DFT results

| compound | space group | system | functional | remark | result |
|---|---|---|---|---|---|
| wurtzite Al<sub>0.75</sub>Sc<sub>0.25</sub>N co-doped with Zn (4.17% of cation sites) and Zr (4.17% of cation sites) | - | stress-free, Al<sub>32</sub>Sc<sub>12</sub>Zr<sub>2</sub>Zn<sub>2</sub>N<sub>48</sub> SQS supercell, one configuration | PBEsol | - | longitudinal wave velocity along the c axis at constant electric displacement 8.45 km/s |
| AlN(0001) with 3/4 ML NH<sub>2</sub> and 1/4 ML NH<sub>3</sub> on the top-layer Al atoms | - | reaction Mo(cht)(CO)3 → Mo(cht)(CO)2* + CO (Mo(cht)(CO)3 = tricarbonyl(cycloheptatriene)molybdenum), 1.00 nm² slab cell, gas phase at 10 Pa | transition-state theory on rev-vdW-DF2//r2SCAN+rVV10 | this method missed its lab check on sticking probabilities; the polar slab has an unscreened field | log10 of the site-normalised net rate (s⁻¹) at 150 °C, parallel reactions not considered -15.9; log10 of the site-normalised net rate (s⁻¹) at 250 °C, parallel reactions not considered -13.0; log10 of the site-normalised net rate (s⁻¹) at 350 °C, parallel reactions not considered -11.1; log10 of the site-normalised net rate (s⁻¹) at 450 °C, parallel reactions not considered -9.7 |
| gaseous NbFCl3⁻ | - | triplet, anion of: trichlorofluoroniobium | B2GP-PLYP-D3(BJ)//ωB97X-D3(BJ) | the singlet is spin-contaminated, so the true gap is probably about twice this | ΔE<sub>elec</sub>(singlet − triplet) 0.37 eV |
| clean (110) surface of tungsten | - | hexafluoroacetylacetone (enol) adsorbed, 1.13 nm² supercell | transition-state theory on optB88-vdW//r2SCAN+rVV10 | not checked against measurements | activation energy for molecular desorption from the Arrhenius equation at 250 °C 3.18 eV; base-10 logarithm of the rate constant for desorption of the intact molecule in s⁻¹ at 150 °C -17.8; base-10 logarithm of the rate constant for desorption of the intact molecule in s⁻¹ at 250 °C -10.5; base-10 logarithm of the rate constant for desorption of the intact molecule in s⁻¹ at 350 °C -5.6; base-10 logarithm of the rate constant for desorption of the intact molecule in s⁻¹ at 450 °C -2.1 |
| pair of neutral Pt and Au atoms in vacuum | - | lowest electronic state found, classical scattering, repulsive part of the potential, vs. center-of-mass energy | scalar-relativistic MP2 | not checked against measurements | elastic momentum-transfer cross section Q<sub>m</sub> at 100 eV 5.77 Å²; elastic momentum-transfer cross section Q<sub>m</sub> at 300 eV 3.87 Å² |
| GaAs | - | P<sub>Ga</sub> center, using elemental reference phases for the atomic chemical potentials | rev-vdW-DF2 with HSE06 band edges | not checked against measurements | formation energy (E<sub>F</sub> = E<sub>g</sub>/2) 2.33 eV; favoured charge state with the Fermi energy at the middle of the band gap 1 e |
| cleavage of the ZrCl<sub>3</sub>–NSi<sub>2</sub>H<sub>6</sub> bond in gas-phase ZrCl<sub>3</sub>(NSi<sub>2</sub>H<sub>6</sub>) | - | - | r2SCAN-D4//ωB97X-D3(BJ) | not checked against measurements | bond dissociation energy at 0 K 4.44 eV |
| gas-phase dissociative ionization e⁻ + tBu-amd → (CH3)2CNC(CH3)NC(CH3)3 + CH3⁺ + 2 e⁻ | - | parent molecule: the neutral radical of the N,N'-di-tert-butylacetamidinato ligand | B2GP-PLYP-D3(BJ)//ωB97X-D3(BJ) | not checked against measurements | reaction threshold energy from thermochemistry at 0 K 10.28 eV |
| amorphous mixed oxide of indium, gallium and zinc in the atomic proportions 5:1:3 | - | O atom (bonded to 2 In and 2 Zn; 2.62 Å from the defect) at interstitial H (charge -1; as H on metal; nearest metals In at 1.8 Å, Zn at 1.9 Å, In at 2.3 Å, Ga at 2.5 Å and Zn at 3.4 Å) | r2SCAN | such values missed their lab check; a learned potential made the glass; usually not the lowest form at this charge | ¹⁷O C_Q 2.50 MHz; EFG asymmetry parameter η 0.31 |
| hydrolytic Si–N scission mediated by aqueous H<sub>3</sub>PO<sub>4</sub> in a Si(NH<sub>2</sub>)<sub>3</sub>-NH<sub>2</sub> cluster representing silicon nitride | - | 3 additional explicit water molecules, 1 M etchant, associative mechanism | LC-ωPBE-D3(BJ)/SMD//B3LYP-D4 | this method missed its lab check; the change with temperature is unreliable; ωB97M-V's Si-N barriers are far below those from measured etch rates | log10 of the Eyring rate constant per bond (s⁻¹) at 80 °C and 1 M etchant 7.2; log10 of the Eyring rate constant per bond (s⁻¹) at 160 °C and 1 M etchant 8.0 |
| LiNbO3-type LiTaO<sub>3</sub> | - | W<sub>i</sub> center | r2SCAN with HSE06 band edges | a lower state may be missing; spin-orbit coupling matters here, and is left out; less sure for a partly filled d or f shell; the host's gap is unsure | (+1/0) defect level above the top of the valence band 4.56 eV; (+1/0) defect level below the bottom of the conduction band 0.88 eV |
| t-ZrO<sub>2</sub> (P42/nmc) with 3.12% N on the anion sites and 1.56% compensating O vacancies (per O site) | - | clamping: polar-phase (111) plane at -2% biaxial strain, orientation: lowest in energy for this phase, cell: Zr<sub>32</sub>O<sub>61</sub>N<sub>2</sub> | r2SCAN+rVV10 | not checked against measurements | direction-averaged optical permittivity 5.20 |
| near-interface regular Si–O bond, a-HfO<sub>2</sub> on a-SiO<sub>2</sub> | - | 1.3 Å into the amorphous SiO2 from interface 1, total charge 0, reaction: Si-O + H2 → Si-H + H-O | HISS | one path at one site in one model; not checked against measurements | E<sub>a</sub> (forward) 4.16 eV |
| pair of neutral Cl and Mn atoms in vacuum | - | lowest electronic state found, relative to the separated-atom limit | scalar-relativistic CCSD(T) | not checked against measurements | interaction potential at an internuclear distance of 0.5 Å 852.0 eV; interaction potential at an internuclear distance of 0.6 Å 498.2 eV; interaction potential at an internuclear distance of 0.7 Å 293.3 eV; interaction potential at an internuclear distance of 0.8 Å 169.3 eV; interaction potential at an internuclear distance of 0.9 Å 102.3 eV; interaction potential at an internuclear distance of 1 Å 66.04 eV |
| zinc-blende AlAs | F-43m | Na on Al's site, with the pure elements as reservoirs | HSE06 | not checked against measurements | formation energy (E<sub>F</sub> = E<sub>g</sub>/2) 2.87 eV; favoured charge state with the Fermi energy at the middle of the band gap -2 e; defect formation energy of the +1 charge state for E<sub>F</sub> at the valence band edge 2.96 eV; defect formation energy of the 0 charge state for E<sub>F</sub> at the valence band edge 3.33 eV; defect formation energy of the -1 charge state for E<sub>F</sub> at the valence band edge 3.98 eV; defect formation energy of the -2 charge state for E<sub>F</sub> at the valence band edge 4.96 eV |
| a-InGaZnO<sub>4</sub> slab with 6.9 surface OH per nm² | - | reaction OH* + aniline → NHPh* + H2O, 1.16 nm² supercell | r2SCAN+rVV10 | not checked against measurements; one patch of a glass that a learned potential made; other bonds change too; the slab has a lower form | reaction energy between isolated reactants and isolated products 0.25 eV; desorption energy of the gaseous by-product 1.10 eV |
| pair of neutral F and Y atoms in vacuum | - | lowest electronic state found, interaction energy divided by the bare nuclear Coulomb repulsion | scalar-relativistic r2SCAN | not checked against measurements | φ(r = 0.45 Å) 0.0873; φ(r = 0.5 Å) 0.0724; φ(r = 0.6 Å) 0.0501; φ(r = 0.7 Å) 0.0335; φ(r = 0.8 Å) 0.0220; φ(r = 0.9 Å) 0.0143 |
| one vanadium atom on a free-standing graphene sheet with a 21.8° tilt boundary of 5- and 7-membered carbon rings | - | adatom at its binding site | r2SCAN+rVV10 | - | net atomic charge of V from Bader analysis 1.12 e; Hirshfeld magnetic moment of V 2.93 Bohr magnetons; total magnetisation 3 Bohr magnetons; shortest V–C interatomic distance 2.21 Å |
| rhombohedral AlF<sub>3</sub> | - | N<sub>i</sub> center | r2SCAN | - | net atomic charge of N from Bader analysis, defect charge state +1 0.40 e; net atomic charge of N from Bader analysis, defect charge state 0 -0.51 e; net atomic charge of N from Bader analysis, defect charge state -1 -1.19 e |
| adsorbate-free Ge(001)-(2x1) | - | band of the antisymmetric deformation of SiH3 bonded to Si (2 modes per cell) at the reacting site after the step Si2H6(g) → Si2H5* + H* (at neighbouring atoms of two dimers in one row (bare Ge and bare Ge)), cell area 2.6 nm² | PBEsol | the product may have lower forms | ω<sub>harm</sub> (intensity-weighted mean) 874 cm^-1 |
| InP | - | Al<sub>i</sub> center, +3 charge state, excluding phonon scattering by free carriers | PBEsol (partly with r2SCAN force constants) + T-matrix and Boltzmann transport | the same calculation in r2SCAN missed its lab check on dopants that give free carriers; the defect's scattering is probably a little low | lattice thermal conductivity at 300 K for a defect concentration of 1 × 10¹⁷ cm⁻³ 50.9 W m⁻¹ K⁻¹; lattice thermal conductivity (LTC) with 1 × 10^18 defects/cm^3 at T = 300 K 48.9 W m⁻¹ K⁻¹; lattice thermal conductivity (LTC) with 1 × 10^19 defects/cm^3 at T = 300 K 37.6 W m⁻¹ K⁻¹; phononic thermal conductivity at 300 K with 1 × 10²⁰ defects per cubic centimeter 19.8 W m⁻¹ K⁻¹; phononic thermal conductivity at 300 K with 1 × 10²¹ defects per cubic centimetre 10.3 W m⁻¹ K⁻¹ |
| wurtzite GaN containing 41.7 at.% lutetium relative to total cations | - | zero external stress, single Ga<sub>28</sub>Lu<sub>20</sub>N<sub>48</sub> SQS cell, concerted ferroelectric switching via layered hexagonal geometry | HSE06 on r2SCAN+rVV10 geometries | not checked against measurements | ferroelectric switching barrier 185.2 meV per formula unit |
| an isolated pair of neutral F and Rb atoms | - | lowest electronic state found, relative to the separate atoms | scalar-relativistic ωB97M-V | not checked against measurements | interaction potential at an internuclear distance of 0.45 Å 939.0 eV; interaction potential at an internuclear distance of 0.5 Å 700.5 eV; interaction potential at an internuclear distance of 0.6 Å 409.5 eV; interaction potential at an internuclear distance of 0.7 Å 240.6 eV; interaction potential at an internuclear distance of 0.8 Å 140.5 eV; interaction potential at an internuclear distance of 0.9 Å 82.94 eV |
| the reaction NbH2* → NbH* + H* on Si-terminated NbSi2(10-12) | - | - | harmonic transition-state theory on r2SCAN+rVV10//rev-vdW-DF2 | the same calculation in rev-vdW-DF2 missed its lab check on barriers; the surface itself rearranges | log10 of the rate constant of the forward reaction in s⁻¹ at 200 °C 8.3; log10 of the rate constant of the forward reaction in s⁻¹ at 300 °C 9.1; log10 of the rate constant of the forward reaction in s⁻¹ at 400 °C 9.7; log10 k<sub>b</sub> (s⁻¹ per site, unit coverages) at 300 °C 9.2 |